Computed values

Compound & Symmetry & System & experiment & Method & Calculated E_g [eV] \\
\hline
Sr4N2Se & Cmcm & - & - & GW (G0W0 from r2SCAN) & 0.9 \\
platinum palladium nickel silicide PtPdNi2Si2 & P4mm & uniaxially strained by -1.6% along [001] & - & r2SCAN & 0.0 \\
intermetallic V2PtGa & P4/mmm & - & - & PBEsol & 0.0 \\
barium cadmium fluoride Ba2CdF6 & P-3m1 & lattice fixed to that of Ba2MgF6 & - & HSE06 & 7.5 \\
VNO & I41md & lattice fixed to that of NbNO & - & PBEsol+DMFT & 0.6 \\
calcium vanadium zinc fluoride CaVZnF6 & P312 & (0001) biaxial strain, ε_∥ = +3.6%, ε_⊥ = 0 & - & r2SCAN & 1.3 \\
rutile SnO2 & - & (110) biaxial strain, ε_∥ = +3.6%, ε_⊥ = 0 & unstrained SnO2 (rutile, P42/mnm): band gap 3.5 eV & HISS & 3.1 \\
Au5Sn & R32 & - & band gap 0 eV (a metal, no gap) & WC & 0.0 \\
FeCN2 & R-3m & lattice fixed to that of MnCN2 & - & AM05 & 0.0 \\
Sn2HfS2Se4 & P3m1 & - & - & HSE06 & 1.1 \\
ordered Sr0.75Ca0.25Se2 & P2 & uniaxially strained by +1.6% along [001] & - & TPSSh & 1.4 \\
RbNaTa2O6 & Fm-3m & on the lattice of KNaTa2O6 & - & HSE06 & 3.6 \\
intermetallic TaTi2W2Mo & Amm2 & - & - & GAM & 0.0 \\
ordered Sc0.25Al0.75N & Amm2 & uniaxially strained by -0.8% along [010] & - & HSE06 & 4.1 \\
ZnCd3S3Te & R3m & - & - & HISS & 2.1 \\
lutetium aluminum oxide LuAlO3 & R3c & - & - & r2SCAN+D3(BJ)-ATM & 6.1 \\
lithium zinc scandium oxide LiZn2ScO4 & I-42m & - & - & HSE06 & 4.3 \\
magnesium aluminum gallium oxide Mg2Al3GaO8 & Cm & - & - & HSE06 & 6.3 \\
francium copper oxide FrCuO2 & Cmcm & - & - & M06-SX & 3.7 \\
intermetallic W4Nb3 & R3m & - & - & HSE06 & 0.0 \\
Na3TeO3F3 & R3 & at 6 gigapascals & - & HSE06 & 5.0 \\
intermetallic Hf2TiZr6Ag3 & Cmmm & (001) biaxial strain, ε_∥ = +3%, ε_⊥ = 0 & - & HSE06 & 0.0 \\
ordered SrS0.5Te0.5 & R-3m & - & - & r2SCAN & 2.1 \\
niobium zirconium tantalum silicide NbZrTa2Si2 & Fmm2 & - & - & HSE06 & 0.0 \\